Computed values

According to r2SCAN meta-GGA, vacancy-mediated migration of copper in Pd$_2$Si (palladium silicide) in No. 189 (Pd-site substitutional–vacancy pair, vacancy also on the Pd site) (remark: not checked against measurements; activation energies built on it missed their lab check) has a migration energy along [001] of 0.90 eV, an upper limit on the migration energy for diffusion in all three dimensions of 0.94 eV and an energy of the highest solute–vacancy exchange transition state above the lowest-energy solute–vacancy pair of 0.85 eV.
At the DFT (PBEsol) level, the band of the Si-N stretch of NH2 bonded to Si (2 modes per cell) at the reacting site before the step N-H* + SiMe3Cl → N-SiMe3* + HCl on β-phase Si$_3$N$_4$ (0001) surface with areal densities of 6.0 NH$_2$/nm² and 6.0 NH/nm² (cell area 1.5 nm²) (remark: not checked against measurements; rough, from few k-points) shows an integrated IR absorption intensity per cell, summed over both in-plane polarisations of 190 km/mol.
According to HSE06 (relaxed in HSE06), interstitial O in amorphous In-Ga oxide (In:Ga = 3:1) (Fermi level at the conduction band minimum, against ½O2) (remark: a learned potential made the glass; not checked against measurements, and a related check on crystals missed) has a standard deviation of the site-dependent formation energy for the charge state q = 0 of 0.16 eV.
According to r2SCAN on r2SCAN+rVV10 geometries, a surface Mo atom (bonded to H and 10 Mo, and to Al of the adsorbate; level with the adsorbate-free surface's top heavy atom; one of 3 alike) beside intact adsorbed AlH3(NMe3) on clean (110) surface of molybdenum (adsorbate coverage of 0.89 per nm²) (remark: at best metastable, as a reacted form is lower) has a Q$_{Bader}$ of Mo (ground state) of 0.00 e and a q$_{Bader}$(Mo) with the core hole (hole charge included) of -0.49 e.
At the DD-RSH-CAM level, Re on Zn's site in MgZnO2 in Pmc21 (an ordered alloy) (remark: spin-orbit coupling matters here, and is left out; less sure for a partly filled d or f shell; a charge may not be stable; the host's gap may be too wide) shows a (2+/+) CTL above the VBM of 4.54 eV, a (2+/+) CTL below the CBM of 1.19 eV, a (+/0) CTL above the VBM of 4.75 eV, a donor ionization energy (+/0) of 0.99 eV, an acceptor ionization energy (0/-) of 5.63 eV and a (0/-) CTL below the CBM of 0.10 eV.
According to HSE06 on r2SCAN geometries, Te-doped GaP (F-43m, 6.25% of P sites substituted, 1.5×10²¹ cm⁻³) (without spin-orbit coupling, periodic arrangement of neutral dopant atoms, undoped bulk r2SCAN cell dimensions) (remark: not checked against measurements) has a number of delocalised electrons contributed per dopant of 1 and a theoretical E$_C$ − E$_V$ of the undoped host of 2.263 eV.
According to DD-PBE0, H_O (one H on an O site) in amorphous In-Ga-Sn oxide with In:Ga:Sn = 4:1:1 (mean over sites, E$_F$ = E$_{CBM}$, vs. ½O$_2$ and ½H$_2$) (remark: a learned potential made the glass; not checked against measurements) has an E^f (q = +1) of 3.08 eV.
According to HSE06 hybrid DFT, the complex formed by fluorine substituting for oxygen and phosphorus substituting for silicon ($\mathrm{F_{O}}$–$\mathrm{P_{Si}}$) in zircon-type HfSiO$_4$ (most favourable atomic arrangement for each defect charge) (remark: the pair may not be bound; not checked against measurements) has a relaxation volume ΔV$_{rel}$ of the +2 charge state, Fermi energy at the valence band edge of 1.5 Å³, an Ω$_{rel}$ for q = +2 with E$_F$ at the conduction-band minimum of 9.4 Å³, a ∂E^f/∂ε$_{biax}$, (001) plane, tensile ε > 0, q = +2, E$_F$ = VBM of -43 meV/%, a strain sensitivity of the defect formation energy under [100] uniaxial tensile stress, signed minimum over orientations (q = +2, Fermi level at VBM) of -50 meV/% and a maximum strain derivative of the defect formation energy over orientations, uniaxial tension along [100], charge state +2, Fermi level at the VBM of 10 meV/%.
At the r2SCAN meta-GGA level, the complex formed by carbon substituting for oxygen and silicon substituting for hafnium ($\mathrm{C_{O}}$–$\mathrm{Si_{Hf}}$) in monoclinic HfO$_2$ in No. 14 (O site in a shell of 4 Hf, mean radius 2.20 Å, charge states 0 and -1 with net moments of 0 μB and 1 μB respectively) (remark: it has rearranged away from the named sites; one charge is never the lowest (negative U); a lower electronic state was found; one vibration describes it poorly; the host also self-traps holes; such barriers missed their lab check, and real ones can be far lower) shows a classical activation energy for hole capture at charge -1, from the CC diagram of 0.16 eV.
According to RPBE on rescaled r2SCAN geometries, interstitial Br in RhAl in Pm-3m (most stable site, Br next to 2 Al and 4 Rh, Br taken from HBr with release of H2) (remark: not checked against measurements; the small cell strains the interstitial, raising its energy) has an E$_{sol}$ (no ZPE) of 9.29 eV and an energy of dissolution (r2SCAN ZPVE included) of 9.31 eV.
According to DFT (PBEsol), Zr solute atom in the Σ9 (114)/[1$\bar{1}$0] symmetric tilt GB of face-centred cubic Cu (solute concentration at the boundary of 1 atom/1.08 nm²) (remark: the same calculation in r2SCAN missed its lab check) has a solute segregation energy to the lowest-energy site from a substitutional site in bulk Cu (negative if bound) of -0.94 eV.
According to DD-RSH-CAM, Nb on Ga's site in zinc-blende GaP in F-43m has a d$_{NN}$(Nb–P) at q = +2 of 2.39 Å, a Nb displacement from the ideal lattice site, charge state +2 of 0.13 Å, a d$_{NN}$(Nb–P) at q = +1 of 2.41 Å, a Nb displacement from the ideal lattice site, charge state +1 of 0.12 Å, a d$_{NN}$(Nb–P) at q = 0 of 2.42 Å and a Nb displacement from the ideal lattice site, charge state 0 of 0.07 Å.
According to rev-vdW-DF2, the reaction Ni(Me-amd)2* → Ni(Me-amd)* + Me-amd* on Al/Ni-terminated NiAl(110) precovered with 4.9 CN per nm² (1.64 nm² cell, Me-amd: N,N'-dimethylacetamidinate) (remark: this method missed its lab check on clean surfaces' barriers; the saddle has no imaginary mode on a rigid slab; the barrier may be too low, as DFT didn't follow the whole path) has an intrinsic activation energy of the surface step, from the adsorbed reactant of 0.68 eV.
At the r2SCAN+rVV10 level, monolayer H-terminated Ge(111) (one H per top Ge atom) after uptake of a further 3.2 H atoms per nm² (1.25 nm² surface cell) (remark: a rebuilt layer, which a real surface needn't reach; this method missed its lab check on level shifts) shows a HOMO level of the slab's upper half relative to vacuum of -4.54 eV and a vacuum-referenced CBM projected on the upper half of the slab of -3.64 eV.
According to PBEsol on r2SCAN geometries, an extra Co atom in phosphosilicate glass with one P to eight Si (in charge state +3, E$_F$ = (E$_{VBM}$ + E$_{CBM}$)/2, averaged over the most favourable site per cell) (remark: not checked against measurements; the glass is a bond-switching model; charge or spin leaves the guest in some cells; an electronic state is unsure) has a formation energy in the Co-rich limit (bulk Co reference) of 8.03 eV and a solution energy relative to a free Co atom of 2.21 eV.
At the r2SCAN with HSE06 band edges level, interstitial C in ZrSiO4 in I41/amd (with the pure elements as reservoirs) (remark: a lower state may be missing; not checked against measurements) shows an E$_{form}$ (E$_F$ at midgap) of 6.75 eV and a ground-state defect charge for E$_F$ − E$_V$ = E$_g$/2 of 0.00 e.
According to optB86b-vdW, a bilayer of MoSSe (Se-Mo-S from the bottom) on MoSSe (S-Mo-Se from the bottom) sliding from AbA BcB to AbA CaC stacking (under a vertical pressure of 8 GPa, sites lettered from the bottom, anions in capitals) (remark: the same calculation in r2SCAN+rVV10 missed its lab check; sensitive to the choice of valence shells) has a shear domain wall width (Frenkel-Kontorova model) of 1.97 nm.
According to LAK on r2SCAN geometries, an In atom (bonded to 6 O; 2.70 Å from the defect) at interstitial H (charge +1; as a hydroxyl; nearest metals In at 2.4 Å, Zn at 2.4 Å, In at 2.7 Å, Zn at 2.7 Å and In at 2.7 Å) in a-InZnO (In:Zn = 1:1) (remark: such values missed their lab check, which had only other elements; a learned potential made the glass) has a nuclear quadrupole interaction constant C_Q(¹¹⁵In) of -131 MHz.
According to r2SCAN meta-GGA, an O atom (bonded to 1 In, 1 Ga and 1 Zn; 3.17 Å from the defect) at an O vacancy with one H 2.9 Å away (charge -1; as H on metal; the missing O was bonded to 3 In; the metals nearest to the vacant site are In at 1.9 Å, In at 1.9 Å, In at 2.0 Å, Zn at 2.9 Å and Ga at 3.5 Å) in a-InGaZnO$_4$ (cooling rate 3 K/ps) (remark: not checked against measurements; a learned potential made the glass; metals trap two of the electrons, and in HSE06 such forms are almost never as stable as charge +1; includes a lasting rearrangement of the glass; without the cell's charged background, about 0.2 eV higher per unit of positive charge; with the core hole its sign may differ) has an O 1s binding energy shift without final-state effects, relative to the O average in the defect-free film of -0.36 eV and an O 1s binding energy shift without final-state effects, relative to the same atom in the absence of the defect of -0.07 eV.
According to RPBE on rescaled r2SCAN geometries, an extra C atom in amorphous W64B20N16 (in one cell, at the highest saddle of the easiest endless path, with nearby atoms B 1.57, B 1.66, W 2.07, W 2.09, W 2.18 Å away, without zero-point energy) (remark: not checked against measurements; a cell of the glass isn't fully settled; the settled glass's own saddles weren't calculated, which makes the barrier unsure; an unconverged hop may be higher; for H in metallic glasses such barriers are mostly above the measured ones; a learned potential made the glass) has an activation energy for carbon permeation per atom, relative to diamond of 2.03 eV and an activation energy for diffusion Q$_d$ of 2.26 eV.
According to r2SCAN+rVV10, vacancy-compensated, anion-doped Pca2₁ HfO$_2$ with N on 3.12% of anion sites and 1.56% of O sites empty ((001)-oriented film under 0% in-plane biaxial strain, Hf$_{32}$O$_{61}$N$_2$ cell, homogeneous switching through the tetragonal structure) (remark: this method missed its lab check; real films switch at far lower fields) has an intrinsic coercive field from the maximum slope of the switching path, forward of 17.2 MV/cm and an intrinsic coercive field from max. dE/dP along the path, backward switching of 13.8 MV/cm.
According to r2SCAN-D4//ωB97X-D3(BJ), the reactant-side complex (gas-phase oxidative addition, IrH(PF$_3$)$_3$ + NH$_3$ → IrH$_2$(NH$_2$)(PF$_3$)$_3$) (2S+1 = 1) (remark: not checked against measurements; strong spin-orbit coupling is left out) has an enthalpy at 298 K with respect to the infinitely separated reactants of -103.3 kJ/mol.
According to HSE06 hybrid DFT, S on N's site next to a vacancy of N in wurtzite AlN in P63mc (charge -1, spin 1/2, about C1 symmetry, nucleus: Al with 2 N at 1.97 to 2.00 Å, 1 S at 2.33 Å and 1 Al at 2.45 Å, 2.81 Å from the atom with the most spin) (remark: the isotropic part lacks core polarization) has a ²⁷Al Fermi contact coupling A$_{iso}$ of -27.4 MHz and an axial part b of the aluminum-27 hyperfine interaction (A∥ = A$_{iso}$ + 2b) of 12.0 MHz.
According to r2SCAN meta-GGA, an O atom (bonded to 1 In, 1 Ga and 1 Zn at 1.83 to 2.25 Å) in amorphous In-Ga-Zn oxide (In:Ga:Zn = 2:1:2) (defect-free, quenched sample 7) (remark: such values missed their lab check; a learned potential made the glass) has a ¹⁷O C_Q of 5.79 MHz and an EFG tensor asymmetry of 0.50.
According to r2SCAN molecular dynamics, a recoiling Al atom in AlF3 (α-AlF3 structure, bonded to 6 F, 176-atom cell at 0 K, kicked about 3° off [10-10], 40° from pointing at a bonded neighbour, on a line that passes 1.1 Å from the F atom 1.4 Å ahead) has a max. PKA displacement (E$_{PKA}$ = 88.7 eV) of 6.89 Å.
According to PBE0-D4//rev-vdW-DF2, solid Mo(C9H14N2)(CO)5 (C9H14N2 has SMILES C=CCN1[C-]=[N+](CC=C)CC1) (molecular crystal, space group P21/c, 4 formula units per primitive cell, hypothetical packing copied from the W analogue) (remark: the same calculation in rev-vdW-DF2 missed its lab check on differences between like compounds) has a sublimation energy excluding zero-point and thermal contributions of 115.9 kJ/mol, a molar enthalpy of sublimation at T = 298 K of 110.6 kJ/mol and a D4 dispersion correction to the static sublimation energy of 121.2 kJ/mol.
At the HSE06 on r2SCAN geometries level, a Ga atom (neighbours O at 1.83, 1.86, 1.88, 1.98 and 2.28 Å; nearest metal Ga at 2.88 Å; 2.76 Å from the defect) at interstitial H (charge +1; as a hydroxyl; nearest metals Ga at 2.4 Å, In at 2.6 Å, Ga at 2.7 Å, In at 2.7 Å and Ga at 2.8 Å) in a-InGaO (In:Ga = 2:1) (remark: such values missed their lab check; a learned potential made the glass) shows a ⁷¹Ga QCC (C_Q) of 22.5 MHz and an EFG tensor asymmetry of 0.67.
At the HSE06 hybrid DFT level, V_As near the interface of coherently strained Al$_{0.25}$Ga$_{0.75}$As on GaAs(001) (2.1 Å into Al$_{0.25}$Ga$_{0.75}$As from interface no. 1, site having 1 Al and 3 Ga atoms as bonding partners) (remark: one site in one model; a metastable level; this method missed its lab check) shows a vertical trap level above E$_V$ of GaAs, charge state +1 → 0 of 1.13 eV, a structural relaxation energy after vertical charging, q = +1 to q = 0 of 0.45 eV, a vertical trap level above E$_V$ of GaAs, charge state 0 → +1 of 0.25 eV, a structural relaxation energy after vertical charging, q = 0 to q = +1 of 0.43 eV and a configuration-coordinate difference ΔQ between the +1 and 0 charge states of 8.1 amu^½ Å.
According to r2SCAN meta-GGA, heavily magnesium-doped GaAlAs$_2$ (P-4m2) with 12.5% aluminum-site substitution (1.4×10²¹ cm⁻³) (ordered-alloy model without spin-orbit coupling, periodic arrangement of neutral dopant atoms, undoped bulk r2SCAN cell dimensions) (remark: not checked against measurements) has a doped-to-undoped band velocity ratio at the Fermi surface, corrected for supercell band folding of 0.93, an unfolded spectral weight at the Fermi level of 81 %, a Mg-derived fraction of the band at the Fermi level E$_F$ of 1.4 % and a percentage contribution of the replaced atom to the undoped band at the Fermi level of 1.1 %.
According to TASK on r2SCAN geometries, InAs:Sn (F-43m, N_Sn = 5.6×10²⁰ cm⁻³, 3.12% of As sites) (without spin-orbit coupling, r2SCAN+rVV10 cell size and shape kept as before doping, periodically spaced neutral dopants) (remark: not checked against measurements) has a doping-induced valence band edge shift (aligned at the host cores) of 0.218 eV, a retained spectral weight at the valence band maximum (VBM) of 79 %, a Sn character at the top of the valence band of 13 %, a conduction-band shift ΔE$_c$ relative to the undoped crystal, aligned at the host cores of 0.094 eV, a remaining spectral weight at the bottom of the conduction band of 97 % and a CBM weight on Sn of 1.1 %.
At the TASK on r2SCAN+rVV10 geometries level, a short-circuited W(110)/Hf$_{0.5}$Zr$_{0.5}$O$_2$(001)/W(110) capacitor with a polar Pca2_1 film (8 cation planes thick, ordered alloy, bcc W strained to fit the film, abrupt single-domain model, polarization counted from cubic fluorite, with Sr in place of all the outermost cations and 1 O removed for each outermost cation at its top interface) (remark: not checked against measurements; such voltages were far off in lab checks, mostly with the wrong sign) shows a built-in potential difference at zero D field (electron SBH, top minus bottom) of -0.27 V.
According to r2SCAN on r2SCAN+rVV10 geometries, a Cl atom (in C2H6ClO3Si; bonded to Si) of the adsorbed product of the step O-SiMe2Cl* + O3 → O-SiMeCl(OOOMe)* (earlier: SiMe2Cl2 binds at O-H and loses Cl as HCl) on α-cristobalite SiO$_2$(101) slab with single (Q3) silanols at a coverage of 4.9 nm⁻² (adsorbate coverage of 0.61 per nm²) (remark: the product may have lower forms) has a Q$_{Bader}$ of Cl (ground state) of -0.75 e, a q$_{Bader}$(Cl) with the core hole (hole charge included) of 0.04 e and an adsorbate's uptake of Bader electrons in response to core ionisation (overstates the charge transfer) of 0.08.